First-principles data

orthorhombic TiSi2 in Cmcm, #63, free-standing (010) nanofilm (thickness 1.58 nm), slab of 11 atomic layers cleaved to leave Si 1.99 Å above the underlying Ti plane on each face by PBEsol on rescaled r2SCAN geometries (remark: this method missed its lab check on elements' work functions) => WF 5.21 eV
cubic Ag in Fm-3m, #225, free-standing (111) nanofilm (thickness 1.19 nm), thickness: 5 atomic layers, adsorbate: H (ordered, top side only), coverage: 6.9 atoms/nm² by RPBE on rescaled r2SCAN geometries (remark: this method missed its lab check on elements' work functions) => (Φ_top + Φ_bottom)/2 4.33 eV
CoAl in Pm-3m, free-standing 2.11 nm diameter [100] nanowire, 88 atoms per repeat, as Al44Co44 by DFT (PBEsol) (remark: this method missed its lab check on elements' work functions) => WF 4.48 eV
initially bare Nb(110), after adsorbing 6.5 O per nm², 0.92 nm² cell by rev-vdW-DF2//r2SCAN+rVV10 (remark: r2SCAN+rVV10 missed its lab check on level shifts) => work function (WF) 4.39 eV, work function change upon surface modification -0.33 eV
cubic RuSi in Pm-3m, #221, free-standing (110) nanofilm (thickness 1.44 nm), 7-layer slab by PBEsol on rescaled r2SCAN geometries (remark: this method missed its lab check on elements' work functions) => WF 5.04 eV
tetragonal Al3Ru2 in I4/mmm, #139, unsupported nanowire of diameter 0.92 nm with its axis along [100], made, 15 atoms per unit cell, composition Al9Ru6 by RPBE on rescaled r2SCAN geometries (remark: this method missed its lab check on elements' work functions) => WF 4.11 eV
Pt2Si in I4/mmm, free-standing 0.65 nm diameter [110] nanowire, 12 atoms per repeat, as Pt8Si4 by RPBE on rescaled r2SCAN geometries (remark: this method missed its lab check on elements' work functions; partly reconstructed from the ideal cut; counted from a Fermi level inside its gap) => WF 4.72 eV
(010) surface of NiSi (indexed in Pnma with b as the shortest axis), initially clean, following adsorption of 28.3 oxygen atoms per nm², A = 1.13 nm² per surface cell by RPBE//r2SCAN+rVV10 (remark: a rebuilt layer, which a real surface needn't reach; r2SCAN+rVV10's magnetism here may be an artefact; the starting surface has a lower form) => work function (WF) 4.43 eV, work function change upon surface modification -0.12 eV
tetragonal AlTi in P4/mmm, #123, unsupported nanowire of diameter 1.01 nm with its axis along [100], made, Al10Ti10 repeat unit of 20 atoms, indices of the 4-atom cell by RPBE on rescaled r2SCAN geometries (remark: this method missed its lab check on elements' work functions) => WF 3.46 eV
PdSi in Pnma, free-standing 0.73 nm diameter [100] nanowire, 16 atoms per repeat, as Pd8Si8 by RPBE on rescaled r2SCAN geometries (remark: this method missed its lab check on elements' work functions; partly reconstructed from the ideal cut) => WF 4.47 eV
trigonal Al3Cu2 in P-3m1, #164, free-standing (11-20) nanofilm (thickness 1.43 nm), 7-layer slab by RPBE on rescaled r2SCAN geometries (remark: this method missed its lab check on elements' work functions) => WF 4.33 eV
tetragonal TaP in I4_1md, #109, free-standing (001) nanofilm (thickness 0.57 nm), asymmetric slab of 4 atomic layers, ordered N adlayer (9 atoms/nm²) on the Ta-terminated top surface by RPBE on rescaled r2SCAN geometries (remark: this method missed its lab check on elements' work functions) => (Φ_top + Φ_bottom)/2 5.96 eV